{"compound": "InGaZnO₄ (amorphous, bare surface)", "system": "P atom (bonded to 3 H, and to Zn of the surface) of intact adsorbed PH3, adsorption density 0.86 nm⁻²", "method": "r2SCAN ΔSCF on r2SCAN+rVV10 geometries", "remark": "its lab check passed, but had no case like this; one small patch, and a learned potential made the glass", "P 2p3/2 binding energy (referenced to the vacuum level of the adsorbate-free surface, calibrated to one measured line) [eV]": 137.95}
{"compound": "In-site-doped InAs (F-43m) with 2.8×10²⁰ Mg atoms per cm³ (1.56% of that sublattice)", "system": "regular array of uncharged dopant atoms, r2SCAN+rVV10-optimized cell of the undoped host, spin-orbit effects omitted", "method": "r²SCAN", "remark": "not checked against measurements", "Fermi level depth below the valence band maximum (undoped host, rigid-band approximation, same hole concentration) [eV]": 0.115, "rigid-band density of states at the Fermi level of the undoped host at the same hole concentration [per eV per cm³]": 3.7e+21}
{"compound": "O-site N dopant in amorphous InGaZnO (In/Ga/Zn = 1/1/4)", "system": "O site originally coordinated by two Zn (1.90, 1.91 Å) and one In (2.07 Å), Fermi level at the CBM, referenced to ½N₂ and ½O₂", "method": "HSE", "remark": "a learned potential made the glass; not checked against measurements, and a related check on crystals missed; one site in one model; may include the glass's own relaxation; includes a lasting rearrangement of the glass", "formation energy in charge state +1 [eV]": 5.67}
{"compound": "N1 Ti1", "space_group": "#225", "system": "randomly distributed H_N substitutional defects, c = 5.8/100 per lattice site, or 12% relative to N sites only", "method": "LDA on PBEsol geometries", "electronic density of states at the Fermi energy, N(EF) [states/(eV atom)]": 0.40}
{"compound": "Ru(0001) with a quarter monolayer of atomic oxygen adsorbed at hcp hollows in a (2×2) arrangement", "system": "C atom (bonded to 2 H and 2 C; 1.9 Å above the adsorbate-free surface's top heavy atom) of intact adsorbed butanal, adsorption density 0.99 nm⁻²", "method": "PBEsol ΔSCF on r2SCAN+rVV10 geometries", "remark": "its lab check passed, but had no case like this", "C 1s core-level binding energy (CLBE, Fermi-level reference, aligned to one measured peak) [eV]": 284.31}
{"compound": "α-cristobalite SiO2(101) with 4.9 NH2 per nm²", "system": "band of the skeletal bend at N bonded to two C and Hf (mixed with the skeletal bend at Hf bonded to five N; the higher in wavenumber of 2 such; 2 modes per cell) at the reacting site after the step N-H* + Hf(NEtMe)4 → N-Hf(NEtMe)3* + HNEtMe, 1.6 nm² cell", "method": "r2SCAN+rVV10", "remark": "not checked against measurements; one of several forms of this termination; the product may have lower forms", "infrared band strength per cell for out-of-plane polarisation [km/mol]": 14}
{"compound": "single Se-for-W substitution in a freestanding 2H-WSe₂ monolayer strained in plane to εxx = εyy = −2%", "method": "dielectric-dependent range-separated hybrid r2SCAN", "remark": "an unsure charge correction; a charge is only barely stable; such values missed their lab check", "(-/2-) level relative to the valence band maximum [eV]": 2.62, "(-/2-) level's depth below the conduction band minimum [eV]": 0.05, "absolute (-1/-2) transition level (vacuum level = 0) [eV]": -3.08}
{"compound": "fcc Ir Σ3(112)[11̄0] symmetric tilt GB with Si solute", "system": "substitutional solute on the Ir site, 1.38 atoms nm⁻²", "method": "PBEsol + Landauer transport", "remark": "the same calculation in r2SCAN missed its lab check on pure metals' clean boundaries; may not be converged", "added area-specific resistance vs. the undoped boundary [fΩ m²]": 0.065, "resistance-area product [fΩ m²]": 0.628, "mean electron reflectivity [%]": 55.8, "G/A (Landauer) [×10¹⁵ S/m²]": 0.8891}
{"compound": "CHCC(a) → CH(a) + C2(a) on the copper (111) surface", "method": "harmonic transition-state theory on optB88-vdW//rev-vdW-DF2", "remark": "the same calculation in rev-vdW-DF2 missed its lab check on barriers", "log10 of the rate constant of the forward reaction in s⁻¹ at 200 °C": -5.9, "log10 of the rate constant of the forward reaction in s⁻¹ at 300 °C": -2.6, "log10 of the rate constant of the forward reaction in s⁻¹ at 400 °C": -0.3, "base-10 logarithm of the per-site reverse rate constant in s⁻¹ at 300 °C and unit coverages": 6.7}
{"compound": "amorphous In-Ga-Zn oxide (In:Ga:Zn = 1:1:2)", "system": "Ga atom (bonded to 4 O; 3.46 Å from the defect) at an O vacancy (charge +2; the missing O was bonded to 2 Ga and 1 Zn; nearest metals Ga at 2.1 Å, Zn at 2.4 Å, Zn at 3.1 Å, Ga at 3.2 Å and Zn at 3.5 Å)", "method": "HSE06 on r2SCAN geometries", "remark": "such values missed their lab check; a learned potential made the glass", "C_Q(⁷¹Ga) [MHz]": -4.0}
{"compound": "gas-phase dissociative ionization e⁻ + Mo(O)EtCl → MoEtCl + O⁺ + 2 e⁻", "method": "CCSD(T)//ωB97X-D3(BJ)", "remark": "not checked against measurements; some of this molecule's thresholds have a large triples correction; a ground state's spin is unsure", "thermochemical threshold at 0 K [eV]": 20.00}
{"compound": "monoclinic HfO₂", "space_group": "#14", "system": "Zr_Hf center, chemical potentials referenced to the elemental phases", "method": "rev-vdW-DF2 with HSE06 band edges", "remark": "not checked against measurements", "defect formation energy E^f for a mid-gap Fermi level [eV]": 0.14, "favored charge state for the Fermi level at the gap center [e]": 0.00}
{"compound": "the aqueous equilibrium [Pb(H2O)6]²⁺ + C6H5O7³⁻ ⇌ [Pb(C6H5O7)(H2O)2]⁻ + 4 H2O", "system": "ligand, in any protonation state: citrate", "method": "PBE0-D3(BJ)/SMD//B3LYP-D4 with no outer waters", "remark": "the same calculation in ωB97M-V/SMD missed its lab check; the method's mean absolute error on like measurements is 8.8 log units", "log K for binding at 25 °C": 21.2}
{"compound": "unsaturated bond on a Si atom bonded to three other Si atoms, close to the interface of HfO₂ on Si(001)", "system": "0.7 Å into the Si from interface 2, the lower (001) face of Si against HfO2, total charge 0, reaction: Si• + NH3 → Si-NH2 + H", "method": "r2SCAN+rVV10", "remark": "one path at one site in one model; the released atom ends up bonded, not free; not checked against measurements", "ΔEIS vs. DB⁰ + NH₃(g) [eV]": -1.03, "energy of the final state with respect to the neutral dangling bond plus free NH₃ [eV]": -1.09}
{"compound": "wurtzite GaN", "space_group": "#186", "system": "Mn_Ga center, total spin moment of 2 μB in the +2 charge state and 3 μB in the +1 charge state", "method": "HSE", "remark": "such barriers missed their lab check, and real ones can be far lower", "ΔEb for e⁻ capture (Marcus), initial charge state +2 [eV]": 1.50, "classical hole-capture energy barrier from the crossing of the configuration-coordinate curves, initial charge +1 [eV]": 0.02, "Marcus barrier for valence-band hole capture by the +1 charge state [eV]": 0.02}
{"compound": "bixbyite In2O3", "space_group": "Ia-3", "system": "Fe on In's site, on the In site with 6 O neighbours at a mean 2.19 Å, net spin 4 μB at charge +1 and 5 μB at charge 0", "method": "HSE06 + one-dimensional multiphonon theory", "remark": "other routes probably dominate; such values missed their lab check badly, and real capture can be far faster", "σn(T = 300 K) for direct multiphonon capture of an electron at a defect of charge +1 [cm²]": 1e-20, "σn(T = 150 K) for direct multiphonon capture of an electron at a defect of charge +1 [cm²]": 8.5e-21, "σn(T = 450 K) for direct multiphonon capture of an electron at a defect of charge +1 [cm²]": 1.3e-20, "direct multiphonon rate coefficient for electron capture at room temperature into the defect with initial charge q = +1 [cm³/s]": 2.6e-13, "Eσ for electron capture near 300 K, initial charge state q = +1 [eV]": 0.02}
{"compound": "Hg1 Pt1", "space_group": "#123", "system": "r2SCAN-relaxed structure", "method": "LAK + Boltzmann transport with a constant mean free path", "remark": "the same calculation in r2SCAN missed its lab check; the mean Hall coefficient's sign depends on the scattering that is assumed", "normal Hall coefficient at 295 K (low field along a, negative for n-type conduction) [×10⁻¹⁰ m³/C]": -0.561, "normal Hall coefficient at 295 K in a weak magnetic field parallel to c (negative for n-type conduction) [×10⁻¹⁰ m³/C]": 2.10, "direction-averaged ordinary low-field Hall coefficient RH at 295 K (negative for electrons) [×10⁻¹⁰ m³/C]": 0.326}
{"compound": "BH₃* on (CH₃)₃CN-precovered Mo(110), 1.7 (CH₃)₃CN nm⁻²", "system": "in-plane cell area 1.75 nm²", "method": "rev-vdW-DF2", "remark": "this method missed its lab check on clean surfaces; the clean surface's cell may differ in width", "change in E_ads with respect to the pristine surface (positive = less strongly bound) [eV]": -0.05}
{"compound": "neutral Mn atom interacting with a neutral Mo atom in vacuum", "system": "collision: head-on, energy: CM frame, electronic state: lowest found", "method": "scalar-relativistic ωB97M-V", "remark": "not checked against measurements", "closest-approach distance at 1000 eV [Å]": 0.593, "closest-approach distance at 3000 eV [Å]": 0.4119}
{"compound": "heavily carbon-doped Si₃Ge (P-4m2) with 12.5% germanium-site substitution (1.5×10²¹ cm⁻³)", "system": "ordered alloy phase, periodic dopants in the neutral charge state, undoped r2SCAN lattice vectors, spin-orbit effects omitted", "method": "r²SCAN", "remark": "not checked against measurements", "number of free carriers each dopant contributes to the host bands": 0.00}
{"compound": "the reaction SiI2CH2CHCH2* → CH2CHCH2* + SiI2* on Si-terminated MnP-type RhSi(011) (axes b < a < c)", "method": "harmonic transition-state theory on optB88-vdW//rev-vdW-DF2", "remark": "the same calculation in rev-vdW-DF2 missed its lab check on barriers; the barrier may be far too high, as the path may not begin at the reactant's lowest pose", "log10 of the rate constant of the forward reaction in s⁻¹ at 200 °C": 7.9, "log10 of the rate constant of the forward reaction in s⁻¹ at 300 °C": 9.0, "log10 of the rate constant of the forward reaction in s⁻¹ at 400 °C": 9.8, "base-10 logarithm of the per-site reverse rate constant in s⁻¹ at 300 °C and unit coverages": 6.7}
{"compound": "pristine RuAl(110)", "system": "O atom (bonded to C, and to Al of the surface) of intact adsorbed COS, adsorption density 1.00 nm⁻²", "method": "r2SCAN+rVV10", "remark": "at best metastable, as a reacted form is lower", "bonded O–C distance [Å]": 1.31, "adsorbate–surface O–Al bond length [Å]": 1.92, "height relative to the topmost heavy atom of the surface before adsorption [Å]": 1.9}
{"compound": "diamond-cubic Ge", "space_group": "Fd-3m", "system": "vacancy of Ge, in its lowest form at each charge", "method": "HSE", "remark": "the spin is unsure", "minimum principal component of the elastic dipole tensor for q = 0 (positive = expansive) [eV]": -14.6, "intermediate eigenvalue of the elastic dipole tensor in charge state 0 (positive for lattice expansion) [eV]": -14.6, "maximum eigenvalue of the elastic dipole tensor Pij for q = 0 (positive = expansive) [eV]": 0.4}
{"compound": "Cr_i (intralayer) in free-standing monolayer 2H-MoS₂", "method": "HSE", "remark": "the same atoms are lower as another defect; such values missed their lab check", "(+/0) level relative to the valence band maximum [eV]": 0.48, "(+/0) level's depth below the conduction band minimum [eV]": 1.75, "absolute (+1/0) transition level (vacuum level = 0) [eV]": -5.90, "(0/-) level relative to the valence band maximum [eV]": 1.86, "(0/-) level's depth below the conduction band minimum [eV]": 0.37, "absolute (0/-1) transition level (vacuum level = 0) [eV]": -4.52}